First-principles data

[r2SCAN] YGeS₃ (space group P2₁/c): number of electrons in occupied 4d states per Y atom = 1.6, number of electrons in occupied 4s states per Ge atom = 1.2, Ge 4s-band center vs. VBM (occupied states) = -9.77 eV, number of electrons in occupied 4p states per Ge atom = 2.3, number of electrons in occupied 3p states per S atom = 4.6, S 3p-band center vs. VBM (occupied states) = -2.47 eV
[r²SCAN+rVV10] rubidium uranium zirconium sulfide Rb₂U₂ZrS₆ (space group C2/m): number of electrons in occupied 3p states per S atom = 4.7, centre of gravity of the occupied S 3p states with respect to the Fermi energy = -3.85 eV